| formula | symmetry | functional | result |
|---|---|---|---|
| SrZn2N2 | P-3m1 | r2SCAN+rVV10 | magnetic moment 0.0 μB per atom |
| Ba3BeZr6Cl18 | R-3c | r2SCAN+rVV10 | density 3.77 g/cm³; formation energy with respect to competing phases -4 meV/atom; atomisation energy per atom 4.80 eV atom⁻¹ |